Simulation summary

compound; space group; functional; result
Ba₃Pt₂Au; Cmmm; r²SCAN; "average Ba Bader charge 1.24 e; average Pt Bader charge -1.36 e; average Au Bader charge -1.01 e"
YPtGa₆; P4/mmm; r²SCAN; "average Y Bader charge 1.68 e; average Pt Bader charge -1.41 e; average Ga Bader charge -0.05 e"
FeMoN₂; P6₃/mmc; r²SCAN; "average Fe Bader charge 1.26 e; average Mo Bader charge 1.66 e; average N Bader charge -1.46 e"
La₃Pd₂Pt; Cmmm; r²SCAN; "average La Bader charge 1.43 e; average Pd Bader charge -1.31 e; average Pt Bader charge -1.68 e"
LiNp₂F₈; C2/m; r2SCAN+U; "average Li Bader charge 0.93 e; average Np Bader charge 2.66 e; average F Bader charge -0.78 e"
LaIn₂; Imma; r²SCAN; "average La Bader charge 1.28 e; average In Bader charge -0.64 e"
YCu2Ga3; P6/mmm; r²SCAN; "average Y Bader charge 1.65 e; average Cu Bader charge -0.42 e; average Ga Bader charge -0.27 e"
RbIn₂GaI₈; P3̄; r2SCAN+rVV10; "average Rb Bader charge 0.90 e; average In Bader charge 1.14 e; average Ga Bader charge 0.57 e; average I Bader charge -0.47 e"
RaSrSiS₄; P2₁/m; r2SCAN+rVV10; "average Ra Bader charge 1.57 e; average Sr Bader charge 1.56 e; average Si Bader charge 2.71 e; average S Bader charge -1.46 e"
KTlReCl₆; P3̄1c; r2SCAN+rVV10; "average K Bader charge 0.87 e; average Tl Bader charge 0.79 e; average Re Bader charge 1.84 e; average Cl Bader charge -0.58 e"
SnF2; P-3m1; r2SCAN+rVV10; "average Sn Bader charge 1.62 e; average F Bader charge -0.81 e"
Ag₂In₂TeS₃; C2; r2SCAN+rVV10; "average Ag Bader charge 0.37 e; average In Bader charge 1.21 e; average Te Bader charge -0.49 e; average S Bader charge -0.89 e"
CrFe₃; Cmmm; r²SCAN; "average Cr Bader charge 0.22 e; average Fe Bader charge -0.07 e"
elpasolite K₂NaCrF₆; -; r2SCAN+U; "average K Bader charge 0.90 e; average Na Bader charge 0.90 e; average Cr Bader charge 2.04 e; average F Bader charge -0.79 e"
Sc₄Rh₂Cu₃; C2/m; r²SCAN; "average Sc Bader charge 1.50 e; average Rh Bader charge -1.81 e; average Cu Bader charge -0.80 e"
C5H9Cl4FeN2; P21; r2SCAN+rVV10; "average N Bader charge -1.34 e; average H Bader charge 0.11 e; average Fe Bader charge 1.53 e; average C Bader charge 0.51 e; average Cl Bader charge -0.60 e"